Computed values

[DFT-LDA] Ag2MgGeSe4(100) surface (space group I-4), 11.9 Å film: electron affinity = 5.18 eV
[HSE03] VZrS4(010) surface (space group Pc), 6.0 Å film: electron affinity = 5.24 eV
[r2SCAN meta-GGA] ScBN2(11-20) surface (space group P3m1), 4.6 Å film: electron affinity = 1.69 eV
[HISS+SOC] Sn2PbTe3(010) surface (space group Immm), 9.5 Å film: electron affinity = 4.21 eV
[DFT (PBEsol)] KGeTe3(001) surface (space group P-1), 13.0 Å film: electron affinity = 3.20 eV
[PBEsol+D3(BJ)] corundum-type In2S3(10-10) surface, 3.8 Å film: electron affinity = 4.15 eV
[HISS] MoSSe, P substituting for S in a sheet, 1 in 12 (remark: doubtful): electron affinity = 5.63 eV
[HSE06 hybrid DFT] ordered Sc0.4In0.6N(11-20) surface (space group R3m), 7.0 Å film: electron affinity = 3.18 eV
[HISS] Zn2CdMg2Se5(100) surface (space group Imm2), 6.2 Å film: electron affinity = 3.29 eV
[r²SCAN+D3(BJ)] CuSe2Cl (space group P21/c), freestanding sheet, 3 layers: electron affinity = 4.93 eV
[rVV10] Mo4WS4Se6 (space group Cm), freestanding sheet, 2 layers (remark: doubtful): electron affinity = 4.48 eV
[HISS] antifluorite Rb2O (space group Fm-3m), (110) surface, 14.2 Å film: electron affinity = 0.84 eV